According to r2SCAN, NbNiSi in Pnma has a modulus of elasticity in shear of 105 GPa and a Young's modulus of elasticity of 272 GPa.

According to r²SCAN+rVV10, Bi₃Cu₉Sn₈ in R3̄m has a modulus of elasticity in shear of 33 GPa and a Young's modulus of elasticity of 87 GPa.

According to r2SCAN, C₂MoN₂RuZr₄ in Pmma has a modulus of elasticity in shear of 155 GPa and a Young's modulus of elasticity of 384 GPa.

At the PBEsol level, Hg₂Pd₅Sn in P4/mmm shows a modulus of elasticity in shear of 53 GPa and a Young's modulus of elasticity of 143 GPa.

At the r²SCAN+rVV10 level, ordered Nd₂Te₀.₅Se₂.₅ in P2₁/m shows a modulus of elasticity in shear of 34 GPa and a Young's modulus of elasticity of 87 GPa.

According to r2SCAN, InNa₅O₄ in Pmmn has a modulus of elasticity in shear of 24.3 GPa and a Young's modulus of elasticity of 63.6 GPa.

According to r2SCAN, Al₂O₆W in Pbcn has a modulus of elasticity in shear of 131 GPa and a Young's modulus of elasticity of 333 GPa.

At the r2SCAN level, GeTi in Pnma shows a modulus of elasticity in shear of 78 GPa and a Young's modulus of elasticity of 197 GPa.

According to r2SCAN, Ti9Ta7N24 in R-3 has a modulus of elasticity in shear of 123 GPa and a Young's modulus of elasticity of 318 GPa.

At the r²SCAN+rVV10 level, ordered Ga₂Al₂Ge₀.₂₅Si₀.₇₅Sb₂Te in P222 shows a modulus of elasticity in shear of 33 GPa and a Young's modulus of elasticity of 84 GPa.

At the r²SCAN+U level, La16Ni7VO24F16 in P-1 shows a modulus of elasticity in shear of 49 GPa and a Young's modulus of elasticity of 128 GPa.

At the r²SCAN+rVV10 level, AgS₆Ta₃ in P321 shows a modulus of elasticity in shear of 26 GPa and a Young's modulus of elasticity of 69 GPa.

At the r2SCAN level, Sr2LaAl2O7 in I4/mmm shows a modulus of elasticity in shear of 75 GPa and a Young's modulus of elasticity of 194 GPa.

According to r²SCAN+D4, Y6GeTe5 in P-3m1 has a modulus of elasticity in shear of 33 GPa and a Young's modulus of elasticity of 84 GPa.

At the r²SCAN+rVV10 level, Na₂Pb₂Se₂Te in R3̄m shows a modulus of elasticity in shear of 19 GPa and a Young's modulus of elasticity of 50 GPa.

According to r²SCAN+rVV10, AgAl(CO₃)(OH)₂ in Imma has a modulus of elasticity in shear of 22 GPa and a Young's modulus of elasticity of 60 GPa.

At the r²SCAN+D3 level, CSr₆ in Pnma shows a modulus of elasticity in shear of 8 GPa and a Young's modulus of elasticity of 21 GPa.

According to r²SCAN+rVV10, In2SiF6 in Fm-3m has a modulus of elasticity in shear of 3 GPa and a Young's modulus of elasticity of 10 GPa.

According to r2SCAN, Ti7Ta2Sn2C6As2 in R-3m has a modulus of elasticity in shear of 107 GPa and a Young's modulus of elasticity of 267 GPa.

According to r2SCAN, dicalcium aluminate in Pbam has a modulus of elasticity in shear of 71 GPa and a Young's modulus of elasticity of 184 GPa.

According to r2SCAN, ScCoSi in Pnma has a modulus of elasticity in shear of 69 GPa and a Young's modulus of elasticity of 175 GPa.

According to r2SCAN, C₂CaO₆Zn in P4̄n2 has a modulus of elasticity in shear of 27 GPa and a Young's modulus of elasticity of 72 GPa.

At the r2SCAN level, AsCo₅ in P4/mmm shows a modulus of elasticity in shear of 40 GPa and a Young's modulus of elasticity of 110 GPa.

According to PBEsol, Li3VO4 in Pmn21 has a modulus of elasticity in shear of 33 GPa and a Young's modulus of elasticity of 85 GPa.

According to r²SCAN+rVV10, AsI₂LiMg₂ in P3̄m1 has a modulus of elasticity in shear of 15 GPa and a Young's modulus of elasticity of 40 GPa.

At the r2SCAN level, BBaFO₃Zn in P6̄ shows a modulus of elasticity in shear of 32 GPa and a Young's modulus of elasticity of 86 GPa.

At the r2SCAN level, Be2P2O7 in Pnma shows a modulus of elasticity in shear of 49 GPa and a Young's modulus of elasticity of 117 GPa.

At the PBEsol level, Ag₂AuSn in Pmmn shows a modulus of elasticity in shear of 24 GPa and a Young's modulus of elasticity of 67 GPa.

At the r2SCAN level, Al₃O₆Re in R3̄ shows a modulus of elasticity in shear of 155 GPa and a Young's modulus of elasticity of 388 GPa.

At the r2SCAN level, Al₄B₃₂BaGe₂TiW₂₉ in Cm shows a modulus of elasticity in shear of 139 GPa and a Young's modulus of elasticity of 341 GPa.

According to r2SCAN, BaN₂Si in R3 has a modulus of elasticity in shear of 54 GPa and a Young's modulus of elasticity of 139 GPa.

According to r²SCAN+D4, Tb₄Te₁₅Y₆ in C2/m has a modulus of elasticity in shear of 16 GPa and a Young's modulus of elasticity of 40 GPa.